{"formula": "clean (111) facet of Cu2O", "case": "ordered monolayer of the carboxylic acid C12H22O2 (R-COOH → RCOO* + H*, R = undec-10-enyl, H* on a surface anion), Γ = 4.84 molecules nm⁻², 3/cell", "xc": "r²SCAN+rVV10 on rev-vdW-DF2 geometries", "remark": "not checked against measurements; a non-stoichiometric surface may be more stable; not every molecule is bonded to the surface; protons moved, so the layer isn't quite the equation's product; includes a rearrangement of the surface", "ΔE_rxn per molecule (vs uncoated surface + gas, negative if favourable) [eV]": -2.22}
{"formula": "clean (100) facet of TiN", "case": "ordered monolayer of the phosphonic acid C6H7O3P (R-PO(OH)2 → RPO3* + H2, R = phenyl), Γ = 3.2 molecules nm⁻², 2/cell", "xc": "rev-vdW-DF2", "remark": "not checked against measurements", "ΔE_rxn per molecule (vs uncoated surface + gas, negative if favourable) [eV]": -3.34, "reaction energy per unit area relative to the uncoated surface and gas-phase molecules (negative = favorable) [eV/nm²]": -10.7, "substrate workfunction (WF) before SAM deposition [eV]": 3.18}
{"formula": "adsorbate-free W(110) surface", "case": "ordered monolayer of the phosphonic acid C4H11O3P (R-PO(OH)2 → RPO3H* + ½ H2, R = butyl), Γ = 3.54 molecules nm⁻², 1/cell", "xc": "optB88-vdW on rev-vdW-DF2 geometries", "remark": "not checked against measurements", "ΔE_rxn per molecule (vs uncoated surface + gas, negative if favourable) [eV]": -3.16}
{"formula": "adsorbate-free Ru(0001) surface", "case": "ordered monolayer of the carboxylic acid C13H26O2 (R-COOH → RCOO* + ½ H2, R = dodecyl), Γ = 5.29 molecules nm⁻², 1/cell", "xc": "BEEF-vdW on rev-vdW-DF2 geometries", "remark": "not checked against measurements", "ΔE_rxn per molecule (vs uncoated surface + gas, negative if favourable) [eV]": -1.86, "substrate workfunction (WF) before SAM deposition [eV]": 5.23}
{"formula": "adsorbate-free Cu(111) surface", "case": "ordered monolayer of the alcohol C12H26O (R-OH → RO* + ½ H2, R = dodecyl), Γ = 4.55 molecules nm⁻², 1/cell", "xc": "rev-vdW-DF2", "remark": "not checked against measurements", "ΔE_rxn per molecule (vs uncoated surface + gas, negative if favourable) [eV]": -1.16, "reaction energy per unit area relative to the uncoated surface and gas-phase molecules (negative = favorable) [eV/nm²]": -5.3, "substrate workfunction (WF) before SAM deposition [eV]": 5.06}
{"formula": "hydroxylated α-Al2O3(0001) (15.3 bridging OH/nm²)", "case": "ordered monolayer of the aminosilane C8H21NSi (O-H* + R-SiMe2(NMe2) → O-SiMe2R* + HNMe2, R = butyl), Γ = 3.41 molecules nm⁻², 2/cell", "xc": "BEEF-vdW on rev-vdW-DF2 geometries", "remark": "not checked against measurements", "ΔE_rxn per molecule (vs uncoated surface + gas, negative if favourable) [eV]": 0.82}
{"formula": "bare Mo(110)", "case": "ordered monolayer of the thiol C4H10S (R-SH → RS* + ½ H2, R = butyl), 4.77 molecules per nm², 1 per cell", "xc": "r²SCAN+rVV10 on rev-vdW-DF2 geometries", "remark": "not checked against measurements", "ΔE_rxn per molecule (vs uncoated surface + gas, negative if favourable) [eV]": -2.87, "substrate workfunction (WF) before SAM deposition [eV]": 4.76}
{"formula": "bare monoclinic HfO2(-111)", "case": "ordered monolayer of the phosphonic acid C8H19O3P (R-PO(OH)2 → RPO3H* + H*, R = octyl, H* on a surface anion), 4.58 molecules per nm², 2 per cell", "xc": "BEEF-vdW on rev-vdW-DF2 geometries", "remark": "not checked against measurements; a proton has passed between the heads, so the equation gives their average form", "ΔE_rxn per molecule (vs uncoated surface + gas, negative if favourable) [eV]": -2.45}
{"formula": "(001) face of bare monoclinic WO3", "case": "ordered monolayer of the thiol C12H10S (R-SH → RS* + H*, R = biphenyl-4-yl, H* on a surface anion), Γ = 3.69 molecules nm⁻², 2/cell", "xc": "r²SCAN+rVV10 on rev-vdW-DF2 geometries", "remark": "not checked against measurements; protons moved, so the layer isn't quite the equation's product", "ΔE_rxn per molecule (vs uncoated surface + gas, negative if favourable) [eV]": -1.47}
{"formula": "bare monoclinic ZrO2(-111)", "case": "ordered monolayer of the thiol C4H10S (R-SH → RS* + H*, R = butyl, H* on a surface anion), 2.25 molecules per nm², 1 per cell", "xc": "r²SCAN+rVV10 on rev-vdW-DF2 geometries", "remark": "not checked against measurements", "ΔE_rxn per molecule (vs uncoated surface + gas, negative if favourable) [eV]": -1.96}
{"formula": "α-cristobalite SiO2(101) with 4.9 single silanols per nm²", "case": "ordered monolayer of the aminosilane C15H36N2Si (O-H* + R-SiMe2(NMe2) → O-SiMe2R* + HNMe2, R = 11-aminoundecyl), 2.45 molecules per nm², 2 per cell", "xc": "optB88-vdW on rev-vdW-DF2 geometries", "remark": "not checked against measurements", "ΔE_rxn per molecule (vs uncoated surface + gas, negative if favourable) [eV]": -2.11}
{"formula": "adsorbate-free Ir(111) surface", "case": "ordered monolayer of the phosphonic acid C12H27O3P (R-PO(OH)2 → RPO3H* + ½ H2, R = dodecyl), Γ = 3.93 molecules nm⁻², 1/cell", "xc": "r²SCAN+rVV10 on rev-vdW-DF2 geometries", "remark": "not checked against measurements; a thicker slab probably binds a little more strongly", "ΔE_rxn per molecule (vs uncoated surface + gas, negative if favourable) [eV]": -2.49}
{"formula": "bare anatase TiO2(101)", "case": "ordered monolayer of the phosphonic acid C11H25O3P (R-PO(OH)2 → RPO3H* + H*, R = undecyl, H* on a surface anion), 3.45 molecules per nm², 2 per cell", "xc": "optB88-vdW on rev-vdW-DF2 geometries", "remark": "not checked against measurements", "ΔE_rxn per molecule (vs uncoated surface + gas, negative if favourable) [eV]": -3.49}
{"formula": "bare Ag(111)", "case": "ordered monolayer of the phosphonic acid C8H19O3P (R-PO(OH)2 → RPO3H* + ½ H2, R = octyl), 4.63 molecules per nm², 1 per cell", "xc": "BEEF-vdW on rev-vdW-DF2 geometries", "remark": "not checked against measurements", "ΔE_rxn per molecule (vs uncoated surface + gas, negative if favourable) [eV]": -1.07, "substrate workfunction (WF) before SAM deposition [eV]": 4.65}
{"formula": "bare Au(111)", "case": "ordered monolayer of the phosphonic acid C6H7O3P (R-PO(OH)2 → RPO3H* + ½ H2, R = phenyl), 3.43 molecules per nm², 1 per cell", "xc": "r²SCAN+rVV10 on rev-vdW-DF2 geometries", "remark": "not checked against measurements; without the herringbone reconstruction", "ΔE_rxn per molecule (vs uncoated surface + gas, negative if favourable) [eV]": -0.79, "substrate workfunction (WF) before SAM deposition [eV]": 5.26}
{"formula": "hydrogen-terminated silicon (100) 2×1 surface with one hydrogen atom on every dimer atom", "case": "ordered monolayer of the alkene C14H12 (Si-H* + R-CH=CH2 → Si-CH2CH2R*, R = biphenyl-4-yl), Γ = 3.38 molecules nm⁻², 2/cell", "xc": "rev-vdW-DF2", "remark": "not checked against measurements", "ΔE_rxn per molecule (vs uncoated surface + gas, negative if favourable) [eV]": -1.94, "reaction energy per unit area relative to the uncoated surface and gas-phase molecules (negative = favorable) [eV/nm²]": -6.6}
{"formula": "adsorbate-free Ta(110) surface", "case": "ordered monolayer of the carboxylic acid C5H10O2 (R-COOH → RCOO* + ½ H2, R = butyl), Γ = 5.21 molecules nm⁻², 2/cell", "xc": "r²SCAN+rVV10 on rev-vdW-DF2 geometries", "remark": "not checked against measurements; a carboxylate has bent over, and binds through its carbon too", "ΔE_rxn per molecule (vs uncoated surface + gas, negative if favourable) [eV]": -3.37}